crystal  symmetry  theory  remark  formation energy from the elements [eV atom⁻¹]  experimental value
Cd3ZnS2Se2  Cmm2  r2SCAN+D3(BJ)  -  -0.8  -
NaZnCoF6  #102  PBE+U  -  -2.5  -
ordered HgS0.5Se0.25Te0.25  #156  SCAN  doubtful: it includes the strain energy of another functional's geometry  -0.2  -
Cd6S4SeTe  #156  AM05  -  -0.5  -
Cu2AlB2  #65  SevenNet-l3i5 (machine-learned potential)  -  0.1  -
rock-salt VC  -  PET-OMAD-S (machine-learned potential)  -  -0.5  formation enthalpy = -100.9 kJ/mol, or -0.5229 eV/atom (298 K)
NiAu  #166  DFT (PBEsol)  -  0.2  -
ordered Mg2Sn0.5Si0.5O4  #216  SevenNet-0 (machine-learned potential)  -  -2.5  -
Ca4SbNbS8  #12  revPBE  doubtful: it includes the strain energy of another functional's geometry  -1.3  -
Y3InN4  #166  LAK  doubtful: it includes the strain energy of another functional's geometry  -1.4  -
RhCo3  #36  DFT (PBE)  -  0.0  -
CsRbSnBr6  #216  PBE+D3(BJ)  -  -1.5  -
ordered Mg0.75Zn0.25O  #123  DFT (r2SCAN)  -  -2.6  -
ordered In0.5Ga0.25Al0.25As  #8  PET-OMat-S (machine-learned potential)  -  -0.3  -
CdSn2ZnO4  Imm2  DFT (LDA)  doubtful: it includes the strain energy of another functional's geometry  -1.3  -
ordered SrZr0.5Ti0.5O3  #225  DFT (PBEsol)  -  -3.3  -
ReTe2  #160  rev-vdW-DF2  -  0.2  -
Sr2FePtO6  #123  LAK  doubtful: it includes the strain energy of another functional's geometry  -2.0  -
SrV2O4  #36  PBE+U  -  -2.6  -
LiTaS3  #38  DFT (PBEsol)  -  -0.8  -
NiAs-type TiTe  -  PET-OMAD-S (machine-learned potential)  -  -0.7  -
CoPtGeSi  Pmm2  DFT (PBE)  -  -0.3  -
YAlO3  R32  DFT (PBEsol)  -  -3.2  YAlO3 (perovskite, Pnma): formation enthalpy = -1813.4 kJ/mol, or -3.7589 eV/atom (298 K)
Sc4Se3Te3  P2/m  SevenNet-l3i5 (machine-learned potential)  doubtful: it includes the strain energy of another functional's geometry  -1.4  -